We ran r2SCAN on the recoil ejection of F from the surface of (2×1)-reconstructed Si(100) surface with each dimer bearing one H and one OH, the latter always on the same side of the row, and then 0.8 × 10¹⁴ cm⁻² of F put in place of OH (primary knock-on atom F, 0.59 Å deeper than the outermost atom, 1 F–Si bond to the slab, directed along the normal toward vacuum, 1.18 nm² cell, 0 K) (remark: on a coarse k-mesh that may miss the band edges) and found that its computed energy gap of the slab prior to the recoil event is 1.58 eV.